DFT results

Within r2SCAN, neutral Te_i in MgMnTeO6 (space group P312, no. 149) (27 atoms per supercell) (remark: not the ground state) is found to have a maximum displacement of a host atom from its unrelaxed position of 2.104 angstrom.
Within HSE06, a neutral Hg interstitial in CdHg2Zn3Te6 (space group Cm) (36-atom cell) is found to have a maximum displacement of a host atom from its unrelaxed position of 0.489 angstrom.
Within r2SCAN, neutral N_i in Nb3W3Mo2 (space group Immm, no. 71) (32 atoms per supercell) is found to have a maximum displacement of a host atom from its unrelaxed position of 0.311 angstrom.
Neutral V_As (next to 1 B) in Al2BAs3 (space group Imm2, no. 44) (30 atoms per supercell) was studied in r2SCAN, where its maximum displacement of a host atom from its unrelaxed position equals 0.532 angstrom.
Within r2SCAN, neutral N_i in Pd15CuIn4 (space group P4/mmm, no. 123) (40 atoms per supercell) is found to have a maximum displacement of a host atom from its unrelaxed position of 0.204 angstrom.
Neutral Te_i in Sc4P3Te (space group P63/mmc, no. 194) (48 atoms per supercell) was studied in r2SCAN, where its maximum displacement of a host atom from its unrelaxed position equals 2.528 angstrom.
Within r2SCAN, neutral H_i in ordered Cd0.2Zn0.8S (space group Cm, no. 8) (30 atoms per supercell) is found to have a maximum displacement of a host atom from its unrelaxed position of 0.420 angstrom.
Within r2SCAN, a neutral B interstitial in YNiGe (space group Pnma) (24-atom cell) is found to have a maximum displacement of a host atom from its unrelaxed position of 0.289 angstrom.
Within r2SCAN, neutral H_i in Y8SbAs3Te4 (space group R-3m, no. 166) (32 atoms per supercell) is found to have a maximum displacement of a host atom from its unrelaxed position of 0.150 angstrom.
Within PBEsol, neutral C_i in GdFe2 (space group Fd-3m, no. 227) (24 atoms per supercell) is found to have a maximum displacement of a host atom from its unrelaxed position of 0.448 angstrom.
Neutral V_O (next to 1 Ru) in Sr4RuFeO8 (space group Cmmm, no. 65) (28 atoms per supercell) was studied in r2SCAN, where its maximum displacement of a host atom from its unrelaxed position equals 0.156 angstrom.
Neutral O_i in MgCd2S2Te (space group P3m1, no. 156) (24 atoms per supercell) was studied in r2SCAN, where its maximum displacement of a host atom from its unrelaxed position equals 1.562 angstrom.